DFT results

[DFT-r2SCAN] TiAl2(001) surface (I4_1/amd), film thickness 6.0 Å (remark: doubtful: it includes the strain energy of another functional's geometry): surface formation energy = 1.72 J m-2
[DFT-PBE] MgS (P63mc), (10-10) surface, 3.5 Å film: surface formation energy = 0.72 J m-2